First-principles data

Within DD-RSH-CAM, the point defect P_N in c-BN is found to have a r_min(P–B), charge state q = +1 of 1.77 Å, a P off-site displacement, q = +1 of 0.04 Å, a r_min(P–B), charge state q = 0 of 1.77 Å and a P off-site displacement, q = 0 of 0.00 Å.